{"formula": "monoclinic HfO2", "sg": "P21/c", "case": "Ca on Hf's site next to interstitial Cu, charge +2, spin 1/2, about C1 symmetry, nucleus: Hf with 7 O at 2.07 to 2.18 Å, 2.07 Å from the atom with the most spin", "xc": "DFT-HSE06", "remark": "the isotropic part lacks core polarization", "isotropic ¹⁷⁷Hf hyperfine coupling a [MHz]": -21.9, "axial ¹⁷⁷Hf hyperfine coupling b (A∥ = a + 2b) [MHz]": 0.88}
{"formula": "Hf1 O4 Zr1", "sg": "Pc", "case": "tungsten incorporated on the hafnium sublattice paired with yttrium incorporated on the hafnium sublattice, polar orthorhombic phase, Hf and Zr in alternate (001) planes, charge 0, spin 1/2, about C1 symmetry, nucleus: Hf with 7 O at 2.08 to 2.22 Å, 3.75 Å from the atom with the most spin", "xc": "PBEsol on HSE06 geometries", "remark": "hardly checked against measurements for such a metal; the isotropic part lacks core polarization", "isotropic ¹⁷⁷Hf hyperfine coupling a [MHz]": 1.31, "axial ¹⁷⁷Hf hyperfine coupling b (A∥ = a + 2b) [MHz]": 0.29}
{"formula": "hafnon (HfSiO4)", "case": "aluminum incorporated on the silicon sublattice paired with nitrogen incorporated on the oxygen sublattice, charge +1, spin 1/2, about C1 symmetry, nucleus: Hf with 8 O at 2.04 to 2.42 Å, 3.32 Å from the atom with the most spin", "xc": "PBEsol on HSE06 geometries", "remark": "this charge is never the stable one; the isotropic part lacks core polarization", "isotropic ¹⁷⁷Hf hyperfine coupling a [MHz]": 8.31, "axial ¹⁷⁷Hf hyperfine coupling b (A∥ = a + 2b) [MHz]": 1.37}
{"formula": "cubic Y2O3", "sg": "Ia-3", "case": "hafnium incorporated on the yttrium sublattice paired with an oxygen self-interstitial, charge 0, spin 1/2, on the Y site with 6 O at a mean 2.28 Å, about C1 symmetry, nucleus: Hf with 7 O at 2.11 to 2.23 Å, part of the defect, 2.11 Å from the atom with the most spin", "xc": "r2SCAN on HSE06 geometries", "remark": "this charge is never the stable one; the isotropic part lacks core polarization", "isotropic ¹⁷⁷Hf hyperfine coupling a [MHz]": -23.8, "axial ¹⁷⁷Hf hyperfine coupling b (A∥ = a + 2b) [MHz]": -0.80}